DFT results

triclinic AuI2 [#2]
functional: r2SCAN+rVV10
net spin moment: 0.00 μB/atom

tetragonal CaY3Ag4 [#123]
functional: r2SCAN meta-GGA
r2SCAN resistivity of a square wire of width 8 nm at room temperature, including any spin-orbit correction: 26.4 μΩ-cm
Drude momentum relaxation time of electrons at room temperature in r2SCAN, with any spin-orbit coupling correction included: 11.3 fs
Ziman resistivity ρe-ph at T = 77 K (r²SCAN plus SOC correction, if any): 3.75 μΩ-cm
plasma frequency (r2SCAN, with any SOC correction): 4.91 eV
phonon-limited TCR at room temperature: 0.344 % per K
maximum-to-minimum directional resistivity ratio from r2SCAN with any spin-orbit coupling correction: 1.04

Hf2TcAl [P4/mmm], (001) surface
functional: r2SCAN meta-GGA
γ_surf: 1.83 J m-2

ScCoSn [Pnma]
functional: r2SCAN+DMFT at 600 K with a fixed double counting
remark: with mostly assumed scattering
paramagnetic PF (DMFT, 600 K): 0.1 μW/(cm K²)
electronic contribution to the thermal conductivity of the paramagnetic phase at 600 K (DMFT): 9.2 W/m-K

Ca2Sn [Pnma], (100) surface
functional: r2SCAN meta-GGA
γ_surf: 0.67 J m-2

chalcopyrite magnesium germanium arsenide
functional: HSE06+D3
calculated minimum vertical gap between the valence and conduction bands: 1.78 eV
ρ: 4.33 g/cm^3
formation energy ΔEcp relative to the most competing phases: 33 meV/atom

TiV2C [P4/nmm]
functional: r2SCAN meta-GGA
net spin moment: 0.00 μB/atom

hexagonal lanthanum oxysulfide, temperature: 300
functional: DFT (PBEsol)
lattice thermal conductivity along the most conductive direction at room temperature from the Boltzmann transport equation with PBEsol: 12.22 W/m-K
average κL at room temperature without isotope scattering (PBEsol, phonon BTE): 11.08 W/m-K
4ph share of the total scattering rate of heat-carrying phonons in a PBEsol phonon BTE calculation at room temperature: 3.7 %
phonon mean free path at 50% cumulative lattice thermal conductivity at room temperature (BTE, PBEsol): 74.3 nm
a-axis lattice thermal conductivity at room temperature (BTE, PBEsol): 12.22 W/m-K
lattice thermal conductivity along the b axis at room temperature from the Boltzmann transport equation with PBEsol: 12.22 W/m-K
experiment: thermal conductivity = 0.05 W/(cm K) (hexagonal, single crystal)